First-principles data

Compound  Symmetry  Functional  Result
SrHg₂  P6/mmm, #191  r2SCAN meta-GGA  lowest plasmon 2.34 eV; width of clear window above plasmon 0.00 eV
Zr₂PdH₂  I4/mmm, #139  r2SCAN meta-GGA  lowest plasmon 15.37 eV
Pt₂Al₃  P-3m1, #164  r2SCAN meta-GGA  lowest plasmon 18.70 eV; width of hyperbolic range 0.00 eV